The (11-20) surface of KPt5 [P6/mmm, #191] was studied in r²SCAN, where its work function equals 4.33 eV.

Within HSE, CoPO4 [Cmcm] is found to have a calculated least direct gap of 2.75 eV.

Within r²SCAN, Te2TiTl [P63/mmc, #194] (remark: the magnetic order is undecided) is found to have a magnetic moment of 0.25 μB per atom.

Within r²SCAN, Sc8Se3S4 [C2/m] is found to have a volume of 19.7 Å³ per atom.

Cd2Cs2STe2 [C2/m, #12] was studied in r2SCAN+rVV10, where its calculated band gap equals 2.04 eV.

Within r²SCAN, KS3Zr2 [P-3m1, #164] is found to have a mean surface energy of the equilibrium shape of 0.46 J/m², a flatness of the equilibrium shape of 1.02, an elongation of the equilibrium shape of 1, a sphericity of the equilibrium shape of 0.83 and a formation energy of a 5 nm particle of -1.670 eV per atom.

AcBa13LaO42Sn13 [P1, #1] was studied in GGA-PBEsol, where its volume equals 14.4 Å³ per atom.

Bi16Te23 [C2/m, #12] was studied in r2SCAN+rVV10, where its mean surface energy of the equilibrium shape equals 0.16 J/m², its share of the equilibrium shape on its main form of face equals 49 %, its flatness of the equilibrium shape equals 2.91, its elongation of the equilibrium shape equals 1.14 and its formation energy of a 5 nm particle equals -0.120 eV per atom.

The (210) surface of RuSSe [P213, #198] was studied in r²SCAN (remark: may be polar), where its surface energy equals 1.46 J/m².

An interstitial oxygen atom (O_i) in Cr3Si-type Nb3Sb was studied in r²SCAN (remark: in a cell of 16 atoms), where its binding energy of one added O atom equals 2.32 eV and its volume that one added O atom takes up equals 10.9 Å³.

Ni8Sb11Te5 [R3, #146] was studied in r²SCAN, where its volume equals 20.9 Å³ per atom.

EuHg23Cd8S32 [P-42m] (share: 35) was studied in HSE06 with 35% exact exchange, where its band gap by HSE06 with 35% exact exchange equals 0.91 eV.